First-principles data

Q: What does HSE06 hybrid DFT give for a (112̄0) slab of AlGeP (P3m1, no. 156) (7.8 Å film)?
A: The electron affinity is 4.38 eV.

Task: estimate the HSE06 hybrid DFT result for a (101̄1) slab of Be₂MgP₂ (P3̄m1, no. 164) (14.0 Å film).
Answer: electron affinity 2.95 eV

Q: What does r2SCAN meta-GGA give for the (11-20) surface of layered LiRhO2 (R-3m) (9.1 Å film)?
A: The electron affinity is 4.28 eV.

Task: estimate the DFT (PBEsol) result for a (100) slab of TaZrN₃ (Pnma, no. 62) (11.4 Å film).
Answer: electron affinity 5.28 eV

Task: estimate the HSE06 hybrid DFT result for S substituting for Cl in a sheet of InAlCl6 (1 in 24) (remark: doubtful).
Answer: electron affinity 5.92 eV

Q: What does r2SCAN+D3(BJ) give for the (110) surface of LiBi3O4At2 (Amm2) (5.9 Å film)?
A: The electron affinity is 3.13 eV.

Q: What does AM05 give for a (110) slab of PdBaS₂ (Cmcm, no. 63) (5.7 Å film)?
A: The electron affinity is 2.47 eV.

Q: What does PBEsol+D3(BJ) give for the (100) surface of RbO4Br (Pnma) (9.4 Å film)?
A: The electron affinity is 3.36 eV.

Task: estimate the HISS result for a (100) slab of AlGaBAs₃ (Imm2, no. 44) (3.8 Å film).
Answer: electron affinity 3.46 eV

Task: estimate the HISS+SOC result for a (010) slab of HgCdBeTe₃ (Cm, no. 8) (6.5 Å film).
Answer: electron affinity 3.37 eV

Task: estimate the HSE06 hybrid DFT result for a (112̄0) slab of AuMgP (P3m1, no. 156) (10.3 Å film) (remark: doubtful: this k-mesh is coarse for a metal).
Answer: electron affinity 4.57 eV

Q: What does DFT-LDA give for a neutral Ga antisite on the Al site (Ga_Al) in a sheet of AlGaS₃ (20-atom cell)?
A: The electron affinity is 4.49 eV.